DFT results

Q: What does r2SCAN+rVV10 give for (La, Ga) co-substituted perovskite BaTiO3 (2 La on Ba sites and 2 Ga on Ti sites per 8 formula units) (single SQS, zero stress, space group Cm) (remark: not checked against measurements)?
A: The average Ga bond length is 2.012 Å, the shortest Ga bond length is 1.980 Å, the ECN of Ga is 6, the maximum displacement of gallium atoms from their ideal sites is 0.04 Å and the maximum displacement of oxygen atoms from their ideal sites is 0.12 Å.

Q: What does r2SCAN+rVV10 give for Ga/Ta-substituted BaTiO3 in the perovskite structure (1 Ti-site Ga and 1 Ti-site Ta per 8 f.u.) (lowest-energy arrangement identified, zero stress, space group Cm (No. 8)) (remark: not checked against measurements)?
A: The average Ga bond length is 2.043 Å, the shortest Ga bond length is 2.034 Å, the ECN of Ga is 6, the maximum displacement of gallium atoms from their ideal sites is 0.04 Å and the maximum displacement of oxygen atoms from their ideal sites is 0.06 Å.